DFT results

hexagonal K$_{6}$CdTe$_{4}$(10$\bar{1}$0) (P6$_{3}$mc, hexagonal) by r2SCAN+rVV10 => ionization potential (IP) 3.26 eV
orthorhombic ZnGa$_{2}$GeN$_{4}$(110) (Pmn2$_{1}$, orthorhombic) by r²SCAN => ionization potential (IP) 5.91 eV
petzite Ag₃AuTe₂(110) by r2SCAN+rVV10 => ionization potential (IP) 4.69 eV
CuCd2AlS4 (Cm), (010) surface by r²SCAN => ionization potential (IP) 5.12 eV
orthorhombic Ga$_{4}$SnO$_{7}$(210) (Pmn2$_{1}$, orthorhombic) by r²SCAN => ionization potential (IP) 6.39 eV
monoclinic CaTi$_{4}$N$_{6}$(10$\bar{1}$) (C2/m, monoclinic) by r²SCAN => ionization potential (IP) 3.95 eV
Li2CdGeO4 (Pmn21), (010) surface by r²SCAN => ionization potential (IP) 6.45 eV
monoclinic ZnBe$_{2}$Se$_{3}$(010) (Cc, monoclinic) by r²SCAN => ionization potential (IP) 6.08 eV
Ag2CdIn2S5 (I-42d), (110) surface by r²SCAN => ionization potential (IP) 6.08 eV
orthorhombic ordered Mg$_{0.5}$Zn$_{0.5}$O(120) (Pna2$_{1}$, orthorhombic) by r2SCAN+rVV10 => ionization potential (IP) 5.74 eV
Mg2GeO4 (Pnma), (100) surface by r²SCAN => ionization potential (IP) 5.93 eV
GeAs4S8 (F-43m), (210) surface by r2SCAN+rVV10 => ionization potential (IP) 5.51 eV
monoclinic CaLa$_{2}$GeO$_{6}$(112) (P2$_{1}$/c, monoclinic) by r²SCAN => ionization potential (IP) 5.75 eV
orthorhombic Nd$_{3}$NSe$_{3}$(100) (Pnma, orthorhombic) by r2SCAN+D4 (remark: 4f levels left out) => ionization potential (IP) 5.11 eV
orthorhombic Sr$_{2}$Ta$_{2}$O$_{7}$(010) (Cmcm, orthorhombic) by r²SCAN => ionization potential (IP) 6.73 eV
orthorhombic Ba$_{2}$LaInSe$_{5}$(010) (Cmc2$_{1}$, orthorhombic) by r2SCAN+rVV10 => ionization potential (IP) 5.58 eV